Calculated properties

1. polar orthorhombic (Pca21) ZrO2 with Sn on 6.25% of the cation sites and uncompensated vacancies on 3.12% of the O sites, stress-free, one quasi-random Zr30Sn2O62 cell, single domain, axis 1 the long one and 3 along the polarization as counted from fluorite: r²SCAN (remark: not checked against measurements) piezoelectric tensor component e33 -1.15 C/m2, piezoelectric tensor component e31 -2.00 C/m2, piezoelectric tensor component e32 -2.02 C/m2, piezoelectric tensor component e15 -0.40 C/m2, piezoelectric tensor component e24 0.69 C/m2
2. wurtzite AlN with Sr on 8.33% of the cation sites and Si on 8.33% of the cation sites, stress-free, one quasi-random Al40Sr4Si4N48 cell, single domain: r2SCAN+rVV10 (remark: not checked against measurements) piezoelectric tensor component e33 1.26 C/m2, piezoelectric tensor component e31 -0.44 C/m2, piezoelectric tensor component e15 -0.41 C/m2, e31,f piezoelectric coefficient of a substrate-clamped film -0.84 C/m2